Calculated properties

Q: What does HSE06-D3(BJ)//r²SCAN+rVV10 give for the reaction CoCp(CO)2 → Co(C5H5)(CO)* + CO (CoCp(CO)2 = dicarbonyl(cyclopentadienyl)cobalt) on a-HfO2 (6.7 OH/nm²) (in-plane cell area 1.19 nm²) (remark: r2SCAN+rVV10 missed its lab check on barriers; a higher saddle may lie on the way; one patch of a glass that a learned potential made; other bonds change too; the saddle may be that of another motion)?
A: The reaction barrier from the adsorbed state is 1.47 eV and the apparent activation energy relative to the separated reactants is 0.37 eV.